Calculations on gaseous SiCl(OH)3 (name: chlorotrihydroxysilane) with CCSD(T)//ωB97X-D3(BJ) (remark: not checked against measurements) yield a vertical ionization energy of 11.92 eV and an adiabatic ionization energy of 11.16 eV.
With r²SCAN+rVV10//rev-vdW-DF2, we obtain for the dissociation of adsorbed BH into adsorbed B and H on Mo(110) with 8.0 preadsorbed O atoms per nm² (in-plane cell area 1.12 nm²) (remark: not checked against measurements) a reaction energy (each species adsorbed separately) of -0.03 eV.
With LC-ωPBE-D3(BJ)/SMD//B3LYP-D4, we obtain for Ga–O bond cleavage in the gallium silicate cluster model Ga(OH)₂(H₂O)–OSi(OH)₃ by HF with H₃O⁺ in aqueous solution (reactants plus 3 explicit H2O, preformed etchant complex conc. 1 M, incoming group attaches to the metal first) (remark: this method missed its lab check; includes the metal's uptake of water; the metal may hold too few waters; forms with a further bridge, which can be much lower, were left out) a Gibbs energy of the reactant complex relative to the separated reactants (25 °C) of -24.6 kJ/mol, a Gibbs energy of the first transition state relative to the separated reactants (Ga-F forms and H transfer, 25 °C) of -2.4 kJ/mol, a Gibbs energy of the first intermediate relative to the separated reactants (with the bond whole and a new group other than water on the metal, 25 °C) of -49.7 kJ/mol, a Gibbs energy of the second transition state relative to the separated reactants (H transfer, 25 °C) of -12.1 kJ/mol, a Gibbs energy of the second intermediate relative to the separated reactants (with the bond whole and a new group other than water on the metal, 25 °C) of -22.9 kJ/mol and a Gibbs energy of the third transition state relative to the separated reactants (Ga-O breaks, 25 °C) of -15.5 kJ/mol.
With PBEsol + Boltzmann transport with a constant mean free path, we obtain for Zr5Sn3S [P63/mcm] (r2SCAN structure) (remark: the same calculation in r2SCAN missed its lab check; a component's sign depends on the scattering that is assumed; so anisotropic that a polycrystal's value can lie far from the mean) an ordinary weak-field Hall coefficient at 295 K (negative if electron-like) (field along a) of -1.13 ×10⁻¹⁰ m³/C, an ordinary weak-field Hall coefficient at 295 K (negative if electron-like) (field along c) of 0.658 ×10⁻¹⁰ m³/C and an ordinary weak-field Hall coefficient at 295 K (negative if electron-like) (averaged over directions) of -0.534 ×10⁻¹⁰ m³/C.
With rev-vdW-DF2, we obtain for the dissociation of adsorbed Al(CH₃) into adsorbed Al and CH₃ on the Co(0001) surface (remark: this method missed its lab check) an activation barrier from the adsorbed reactant of 1.19 eV.
Calculations on the reaction Si-O + NH3 → Si-NH2 + H-O of one molecule with one Si-O bond in a-Al₂SiO₅ (for one 1.61 Å Si–O bond chosen for a low-energy transition state, attacked Si bonded to 4 O, leaving O bonded to 1 Si and 1 Al with a bond angle of 122°) with PBE0-D3(BJ) on r²SCAN+rVV10 geometries (remark: barely checked against measurements; a learned potential made the glass; other bonds change too; probably about 0.2 eV too low, to judge by coupled cluster on molecules; the search is unsure in glasses with a metal; includes the molecule's move from another atom, where it may react more easily; the attacked bond doesn't fully break) yield an activation barrier (from the molecule's lowest state beside the bond) of 1.21 eV.
With rev-vdW-DF2, we obtain for NH(ads) on θ-phase CuAl₂(001), Al termination (in-plane cell area 1.46 nm²) (remark: the surface itself rearranges; at best metastable in rev-vdW-DF2; lies above a mixture of thinner and denser layers in rev-vdW-DF2) a work function (12.3 per nm²) of 2.40 eV and a mean Bader charge per adsorbate (12.3 per nm²) of -1.58 e.
Calculations on a Cl atom (bonded to Al of the surface) of reacted AlMe2Cl (split into C2H6Al (on Al and F) and Cl (on Al)) on F/AlN(0001) at θ = 0.75 F per surface Al (θ = 1.00 nm⁻²) with HSE06 ΔSCF on r²SCAN+rVV10 geometries (remark: its lab check passed, but had no case like this; the slab has an unscreened polarization field; the slab's own field lowers the top's lines by roughly 0.55 eV against the substrate's; other products may be lower) yield a core-level Cl 2p3/2 binding energy (from the vacuum level of the adsorbate-free surface, calibrated to one measured line) of 204.65 eV.
Calculations on SiH₃Br adsorbed on the Si-terminated TaSi₂(10-12) surface with optB88-vdW//rev-vdW-DF2 (remark: the same calculation in rev-vdW-DF2 missed its lab check on binding energies) yield a harmonic free energy of adsorption at 10 Pa (200 °C) of 0.70 eV, a harmonic free energy of adsorption at 10 Pa (300 °C) of 0.92 eV and a harmonic free energy of adsorption at 10 Pa (400 °C) of 1.13 eV.
With HSE, we obtain for carbon in an interstitial position (Cᵢ) in h-boron nitride [P6₃/mmc, no. 194] (chemical potentials referenced to the elemental phases) (remark: a lower state may be missing; not checked against measurements) a formation energy with Fermi level in mid gap of 6.84 eV, a most stable charge with Fermi level in mid gap of -1 e, a formation energy with Fermi level at valence band top (charge +2) of 4.09 eV, a formation energy with Fermi level at valence band top (charge +1) of 5.63 eV, a formation energy with Fermi level at valence band top (charge 0) of 7.37 eV and a formation energy with Fermi level at valence band top (charge -1) of 9.60 eV.
With a collision-limit estimate on CCSD(T)//PBE0-D3(BJ), we obtain for the gas-phase reaction ZnH(tBu) → ZnH + tBu (remark: not checked against measurements) a log10 of an upper bound on the high-pressure rate constant in s⁻¹ (200 °C) of -11.2, a log10 of an upper bound on the high-pressure rate constant in s⁻¹ (300 °C) of -6.0 and a log10 of an upper bound on the high-pressure rate constant in s⁻¹ (400 °C) of -2.4.
Calculations on the zinc–vacancy pair (Zn(Rh)–V(Rh)) in rhodium (Rh) [Fm-3m, no. 225] (at the lowest point of the migration energy curve) with GGA-PBEsol (remark: a rival form or path lies close; this method missed its lab check) yield a relaxation volume of -4.6 Å³.
Calculations on the gas-phase reaction SiCl3N(C(CH3)(NCH(CH3)2))(CH(CH3)2) → SiCl3NHCH(CH3)2 + CH3CH(CH3)NCCH2 with ωB97M-V//PBE0-D3(BJ) (remark: not checked against measurements) yield a reaction enthalpy at 298 K of 140.0 kJ/mol.
With scalar-relativistic r²SCAN, we obtain for the isolated neutral Hf–Bi diatomic system (state: lowest found, energy reference: free atoms) (remark: not checked against measurements) an interaction energy (1 Å apart) of 347.0 eV and an interaction energy (1.1 Å apart) of 224.2 eV.
With r²SCAN+rVV10, we obtain for 3-hexyne adsorbed on amorphous Si₃N₄ with 4.3 NH₂ and 4.3 NH per 100 Å² of surface (A = 1.16 nm² per cell) (remark: one patch of a glass that a learned potential made; the slab has a lower form) a change in the cell's dipole moment on adsorption (positive if its positive end points outward) of 0.05 e Å, a zero-point correction to the adsorption energy of 0.02 eV and a harmonic entropy of adsorption (250 °C, 1 bar) of -167 J/(mol K).
With r²SCAN+rVV10, we obtain for the reaction MoCl5 → MoCl4* + Cl* at a full inhibitor layer of butanethiol (bound by BuSH → C4H9S* + ½ H2; 6.1 per nm²), less one molecule per cell, on clean copper (111) surface (A = 1.48 nm² per cell) (remark: includes a rearrangement of the surface; the inhibitors move aside, over an unknown barrier) a reacting Mo-Cl distance at the transition state of 3.30 Å and a reacting Cl-Cu distance at the transition state of 3.37 Å.